DFT results

[r2SCAN meta-GGA] TiRh4Be3 (P4/mmm), (113) surface: surface energy = 2.59 J/m2
[r2SCAN meta-GGA] orthorhombic Ba2 Ga1 Pr1 S5 (011) (No. 46): surface energy = 0.64 J/m2